First-principles data

monoclinic zirconium(IV) oxide, Mg substituting for Zr (MgZr), 1E20 defects/cc, defect charge -2, free-carrier scattering off by HSE06 (partly with r2SCAN force constants) + T-matrix and Boltzmann transport (remark: the same calculation in r2SCAN missed its lab check on dopants that give free carriers; the defect's scattering is probably a little low; the host's anharmonic force constants fit less well than usual) → defect contribution to the mean phonon scattering rate at 4 THz 77 ns⁻¹
ZnInGaO4 (IGZO) (R3m, no. 160), Mn substituting for In (MnIn), modeled as ordered, net defect charge +1 e, 2S = 3, defects at 1 × 10²⁶ m⁻³, scattering by free carriers omitted by HSE06 (partly with r2SCAN force constants) + T-matrix and Boltzmann transport (remark: the same calculation in r2SCAN missed its lab check on dopants that give free carriers; the defect's scattering is probably a little low; leaves out scattering by the defect's spin or reorientation; the change in the bonds probably reaches beyond the atoms calculated; the real, disordered material conducts heat much less well) → defect contribution to the mean phonon scattering rate at 0.5 THz 0.012 ns⁻¹, defect contribution to the mean phonon scattering rate at 1 THz 0.19 ns⁻¹, defect contribution to the mean phonon scattering rate at 1.5 THz 1.0 ns⁻¹, defect contribution to the mean phonon scattering rate at 2 THz 3.0 ns⁻¹, defect contribution to the mean phonon scattering rate at 3 THz 48 ns⁻¹, defect contribution to the mean phonon scattering rate at 4 THz 56 ns⁻¹
beta-Ga2O3 (C2/m), V on Ga's site, octahedral Ga site, charge +2, no free-carrier scattering, 1e20 defects/cm³ by r2SCAN + T-matrix and Boltzmann transport (remark: this method missed its lab check on dopants that give free carriers; the defect's scattering is probably a little low; the change in the bonds probably reaches beyond the atoms calculated) → defect contribution to the mean phonon scattering rate at 1.5 THz 4.7 ns⁻¹, defect contribution to the mean phonon scattering rate at 2 THz 20 ns⁻¹, defect contribution to the mean phonon scattering rate at 3 THz 100 ns⁻¹, defect contribution to the mean phonon scattering rate at 4 THz 83 ns⁻¹, defect contribution to the mean phonon scattering rate at 6 THz 73 ns⁻¹
4H-carborundum, Al substituting for C (AlC), 4H, h-site C, charge +4, 1 unpaired electron, Al relaxed away from the site like an interstitial beside a vacancy, defect density 1e20 cm⁻³, without scattering by free carriers by PBEsol (partly with r2SCAN force constants) + T-matrix and Boltzmann transport (remark: the same calculation in r2SCAN missed its lab check on dopants that give free carriers; the defect's scattering is probably a little low; leaves out scattering by the defect's spin or reorientation; rough, as its electronic state depends on the k-points; sensitive to a small gap between the defect's levels) → defect contribution to the mean phonon scattering rate at 2 THz 2.7 ns⁻¹, defect contribution to the mean phonon scattering rate at 3 THz 24 ns⁻¹, defect contribution to the mean phonon scattering rate at 4 THz 190 ns⁻¹, defect contribution to the mean phonon scattering rate at 6 THz 320 ns⁻¹, defect contribution to the mean phonon scattering rate at 8 THz 190 ns⁻¹, defect contribution to the mean phonon scattering rate at 12 THz 210 ns⁻¹
beta-trisilicon tetranitride, Ga substituting for Si (GaSi), charge state q = 0, spin S = 1/2, defect density 1×10²⁰ cm⁻³ by HSE06 (partly with r2SCAN force constants) + T-matrix and Boltzmann transport (remark: the same calculation in r2SCAN missed its lab check; leaves out scattering by the defect's spin or reorientation; this method makes the pure crystal's conductivity far too high) → defect contribution to the mean phonon scattering rate at 2 THz 1.3 ns⁻¹, defect contribution to the mean phonon scattering rate at 3 THz 22 ns⁻¹, defect contribution to the mean phonon scattering rate at 4 THz 77 ns⁻¹, defect contribution to the mean phonon scattering rate at 6 THz 230 ns⁻¹, defect contribution to the mean phonon scattering rate at 8 THz 180 ns⁻¹, defect contribution to the mean phonon scattering rate at 12 THz 150 ns⁻¹
wurtzite gallium mononitride (P63mc, no. 186), Fe in an interstitial position (Fe_i), defect charge +2, spin moment 4 μB, concentration 1·10²⁰ cm⁻³, neglecting scattering by free electrons and holes by HSE06 (partly with r2SCAN force constants) + T-matrix and Boltzmann transport (remark: the same calculation in r2SCAN missed its lab check on dopants that give free carriers; the defect's scattering is probably a little low; leaves out scattering by the defect's spin or reorientation; the force constants are rough) → defect contribution to the mean phonon scattering rate at 1 THz 0.18 ns⁻¹, defect contribution to the mean phonon scattering rate at 1.5 THz 1.2 ns⁻¹, defect contribution to the mean phonon scattering rate at 2 THz 5.7 ns⁻¹, defect contribution to the mean phonon scattering rate at 3 THz 72 ns⁻¹, defect contribution to the mean phonon scattering rate at 4 THz 120 ns⁻¹, defect contribution to the mean phonon scattering rate at 6 THz 110 ns⁻¹
zinc-blende gallium monoarsenide (F-43m, no. 216), Ti substituting for Ga (TiGa), defect charge -1, spin moment 2 μB, concentration 1·10²⁰ cm⁻³, neglecting scattering by free electrons and holes by r2SCAN + T-matrix and Boltzmann transport (remark: this method missed its lab check on dopants that give free carriers; the defect's scattering is probably a little low; leaves out scattering by the defect's spin or reorientation) → defect contribution to the mean phonon scattering rate at 0.5 THz 0.045 ns⁻¹, defect contribution to the mean phonon scattering rate at 1 THz 0.89 ns⁻¹, defect contribution to the mean phonon scattering rate at 1.5 THz 8.0 ns⁻¹, defect contribution to the mean phonon scattering rate at 2 THz 42 ns⁻¹, defect contribution to the mean phonon scattering rate at 3 THz 25 ns⁻¹, defect contribution to the mean phonon scattering rate at 4 THz 3.1 ns⁻¹
sphalerite zinc telluride, Sn substituting for Zn (SnZn), zero net charge, vacancy-interstitial-type complex with tin off-center, concentration 1x10^20 cm^-3 by HSE06 (partly with r2SCAN force constants) + T-matrix and Boltzmann transport (remark: the same calculation in r2SCAN missed its lab check) → defect contribution to the mean phonon scattering rate at 0.5 THz 0.43 ns⁻¹, defect contribution to the mean phonon scattering rate at 1 THz 21 ns⁻¹, defect contribution to the mean phonon scattering rate at 1.5 THz 80 ns⁻¹, defect contribution to the mean phonon scattering rate at 2 THz 72 ns⁻¹
diamond cubic elemental silicon (Fd-3m, no. 227), Pd in an interstitial position (Pd_i), neutral defects at 1e20 cm⁻³ by r2SCAN + T-matrix and Boltzmann transport (remark: this method missed its lab check; rough, as an atom is too loosely held to be harmonic) → defect contribution to the mean phonon scattering rate at 1 THz 30 ns⁻¹, defect contribution to the mean phonon scattering rate at 1.5 THz 24 ns⁻¹, defect contribution to the mean phonon scattering rate at 2 THz 12 ns⁻¹, defect contribution to the mean phonon scattering rate at 3 THz 20 ns⁻¹, defect contribution to the mean phonon scattering rate at 4 THz 70 ns⁻¹, defect contribution to the mean phonon scattering rate at 6 THz 99 ns⁻¹